Simulation summary

LDA gives 1T-hafnium diselenide a cell volume per atom of 23 A^3/atom.
HSE06 gives rock-salt InSe in Fm-3m a cell volume per atom of 25 A^3/atom.